DFT results

[DFT-LDA] TiNbO4, (010) film, about 10 Å thick ({110} on the underlying tetragonal axes), with S for the outermost O: mean nearest-neighbour distance = 1.979 Å, thickness d from the bottommost to the topmost atom = 10.57 Å, nearest-neighbor distance between a substituted site and the rest of the film = 2.356 Å
[GGA-PBE] PtNiGeSi in Pmc21, (010) surface plane, 18.0 Å film: mean nearest-neighbour distance = 2.365 Å, film thickness (nucleus to nucleus) = 16.49 Å, shortest nearest-neighbor distance = 2.321 Å
[GGA-PBE] Nb3W2Mo in P3m1, (11-20) surface plane, 9.1 Å film: mean nearest-neighbour distance = 2.709 Å, film thickness (nucleus to nucleus) = 6.876 Å, shortest nearest-neighbor distance = 2.659 Å
[GGA-PBEsol] CoPd in R-3m, (10-10) surface plane, 6.1 Å film: mean nearest-neighbour distance = 2.448 Å, film thickness (nucleus to nucleus) = 4.992 Å, shortest nearest-neighbor distance = 2.343 Å
[GGA-PBEsol] WMo2 in Fmmm, (001) surface plane, 6.7 Å film: mean nearest-neighbour distance = 2.657 Å, film thickness (nucleus to nucleus) = 4.285 Å, shortest nearest-neighbor distance = 2.657 Å
[GGA-PBEsol] IrPdSi2 in Pmn21, (100) surface plane, 7.0 Å film: mean nearest-neighbour distance = 2.346 Å, film thickness (nucleus to nucleus) = 5.092 Å, shortest nearest-neighbor distance = 2.302 Å
[PBE+D3(BJ)] SnP2S6 in R3, free-standing 2D crystal, 1 layer: mean nearest-neighbour distance = 2.095 Å, thickness d from the bottommost to the topmost atom = 3.323 Å, lattice parameter a = 6.010 Å
[GGA-PBE] reidite (ZrSiO4) in I41/a, (001) surface plane, 5.3 Å film: mean nearest-neighbour distance = 1.741 Å, film thickness (nucleus to nucleus) = 4.330 Å, shortest nearest-neighbor distance = 1.668 Å
[r²SCAN] Al2NP in P3m1, (11-20) surface plane, 8.6 Å film: mean nearest-neighbour distance = 1.972 Å, film thickness (nucleus to nucleus) = 7.987 Å, shortest nearest-neighbor distance = 1.797 Å
[GGA-PBE] MnP-type VAs, (100) surface plane, 11.7 Å film: mean nearest-neighbour distance = 2.466 Å, film thickness (nucleus to nucleus) = 10.92 Å, shortest nearest-neighbor distance = 2.410 Å
[GGA-PBE] Co2NiSi6 in P-3m1, (10-10) surface plane, 13.1 Å film: mean nearest-neighbour distance = 2.296 Å, film thickness (nucleus to nucleus) = 11.92 Å, shortest nearest-neighbor distance = 2.267 Å
[GGA-PBEsol] L12 TiPd3, (111) surface plane, 6.7 Å film: mean nearest-neighbour distance = 2.663 Å, film thickness (nucleus to nucleus) = 4.421 Å, shortest nearest-neighbor distance = 2.631 Å